Q: What does HSE give for a tantalum–strontium defect pair (Ta<sub>Zr</sub>–Sr<sub>Zr</sub>) in monoclinic ZrO<sub>2</sub> in P2<sub>1</sub>/c, No. 14 (charge -2, spin 1/2, about C1 symmetry, nucleus: Zr with 7 O at 2.06 to 2.27 Å, 3.42 Å from the atom with the most spin) (remark: not checked against measurements)?
A: The e²qQ/h (⁹¹Zr) is -23.5 MHz and the asymmetry parameter η is 0.13.

Q: What does PBEsol on HSE06 geometries give for a vacancy–yttrium defect pair (Va<sub>O</sub>–Y<sub>Zr</sub>) in ordered Hf<sub>0.5</sub>Zr<sub>0.5</sub>O<sub>2</sub> in Pc, No. 7 (polar orthorhombic phase, Hf and Zr in alternate (001) planes, charge +2, spin 1/2, on the O site with 1 Hf and 2 Zr at a mean 2.11 Å, about C1 symmetry, nucleus: Zr with 7 O at 2.02 to 2.27 Å, 3.07 Å from the atom with the most spin)?
A: The e²qQ/h (⁹¹Zr) is -20.7 MHz and the net spin within the atom's Voronoi cell is -0.005 electrons.